Computed values

[r²SCAN+rVV10//rev-vdW-DF2] Al(CH₃)₃ adsorbed on CH₃-precovered Ru(101̄5) with 7.4 CH₃ per nm², lateral cell area: 1.35 nm² (remark: the same calculation in rev-vdW-DF2 missed its lab check on clean surfaces; a bond is so stretched that an adsorbate may be little more than its pieces; the layer rearranges into a higher form than its reference, and a lower one may exist; an adsorbed state may be short-lived; it may split as it lands): change in adsorption energy from the clean surface (positive if weaker) = 1.43 eV